Computed values

rev-vdW-DF2//r2SCAN+rVV10 run on a-HfO2 with a surface OH coverage of 6.7 per nm², reaction Hf(NEtMe)4 → HfC12H32N4(H)* (in which the surface's O-H bond parts, with what it took from the surface in brackets; Hf(NEtMe)4 = tetrakis(ethylmethylamido)hafnium) at a full inhibitor layer of butanethiol (bound by BuSH + OH* → C4H9S* + H2O; 3.3 per nm²), less one molecule per cell,, in-plane cell area 1.19 nm² (remark: not checked against measurements; from a constrained structure, not a true saddle; one patch of a glass that a learned potential made) finished: ΔETS (vs. separated reactants) = -0.76 eV, barrier height measured from the adsorbed state = 0.26 eV, transition-state energy difference between the inhibited and uninhibited surfaces (inhibited − uninhibited, each at its best site) = 0.47 eV
DFT-r2SCAN run on titanium monoaluminide in P4/mmm, freestanding [110]-oriented nanowire, 0.76 nm in diameter,, indices of the four-atom cell, 8 atoms per repeat, as Al4Ti4 (remark: this method missed its lab check on elements' work functions; magnetic here, unlike the bulk, perhaps spuriously) finished: work function = 4.09 eV
r2SCAN+rVV10 run on (111) surface of diamond covered with hydrogen except at the reaction site, reaction C2H2(g) → C2H2* (addition to dangling bonds; one C atom bonds to the bare site) at a bare C atom, neighbouring C atom carrying H, lateral cell area 0.88 nm² (remark: not checked against measurements) finished: reactant adsorption energy (negative if bound) = -0.22 eV, reaction energy relative to the separated reactants = -1.03 eV
TASK on r2SCAN geometries run on diamond-structure Si (Fd-3m) in which Bi replaces 0.463% of the atoms (N_Bi = 2.3×10²⁰ cm⁻³), periodic dopants in charge state q = 0, undoped lattice parameters from r2SCAN, w/o SOC (remark: the same calculation in HSE06 missed its lab check) finished: optical effective mass for the same electron doping modeled by a rigid Fermi-level shift in the undoped host = 0.294 m0, rigid-band unscreened plasma energy of the pristine host at equal electron density = 1.04 eV
DFT-PBEsol run on perovskite SrTiO3:Ca (7 Ca_Sr per 8 f.u.), one quasi-random cell, stress-free, space group Pm (remark: not checked against measurements) finished: calculated band gap Eg = 2.41 eV
r2SCAN with HSE06 band edges run on wurtzite gallium mononitride, C_{i} (remark: a lower state may be missing) finished: q_min (lowest stable charge state) = -1 e
PBEsol ΔSCF on r2SCAN+rVV10 geometries run on gaseous molybdenum hexafluoride (MoF6), Mo atom (bonded to 6 F), free gas-phase molecule (remark: its lab check passed, but lacked some of these elements; functionals disagree widely; less sure for a transition metal in a compound) finished: core-level Mo 3d5/2 binding-energy shift (relative to Mo bonded to 6 C in gaseous hexacarbonylmolybdenum) = 8.12 eV
PBEsol on r2SCAN geometries run on TaC(001)/m-HfO2(001)/TaC(001) MIM structure, model's 3 O atoms bonded to two Hf in the monoclinic HfO2(001) in a stack (remark: atoms' shifts narrowly missed their lab check; one small model of the interface; the shift's zero is unsure by a few tenths of an eV) finished: average initial-state O 1s core-level shift relative to the mean binding energy 3–5.5 Å from the metal in monoclinic HfO2(001) = -0.67 eV, lowest initial-state ΔEB(O 1s) w.r.t. the mean EB of sites 3–5.5 Å from the metal in monoclinic HfO2(001) = -0.76 eV, maximum initial-state O 1s core-level shift relative to the mean line in monoclinic HfO2(001) at 3 to 5.5 Å from the metal = -0.56 eV